According to rev-vdW-DF2, Ru(C₂H₅)Cl(CO)₃ adsorbed on RuAl(110) exposing both Al and Ru atoms (remark: a ligand is bound by another atom than usual) has a d_min(Ru–Al), adsorbate Ru to surface Al of 2.58 Å, a shortest bond between an Ru atom of the adsorbate and an Ru atom of the surface of 2.69 Å, a d_min(C–Ru), adsorbate C to surface Ru of 1.99 Å, a d_min(C–Al), adsorbate C to surface Al of 2.32 Å, a d_min(O–Ru), adsorbate O to surface Ru of 2.23 Å and a d_min(Cl–Ru), adsorbate Cl to surface Ru of 2.50 Å.